| compound | space group | theory | remark | formation energy [eV per atom] | experimental value |
|---|---|---|---|---|---|
| SrAg2SnS3Se | P21 | SevenNet-0 (machine-learned potential) | - | -0.72 | - |
| gamma-Cu3Sn | - | DFT-r2SCAN | - | 0.08 | Cu3Sn (orthorhombic Cu3Ti type, Pmmn): formation enthalpy -32.8 kJ/mol, or -0.085 eV/atom |
| La2NiO6Zn | C2/m | DFT-HSE06 | doubtful: it includes the strain energy of another functional's geometry | -2.35 | - |
| NiS3Sr | P63/mmc | DFT (LDA) | doubtful: it includes the strain energy of another functional's geometry | -1.00 | - |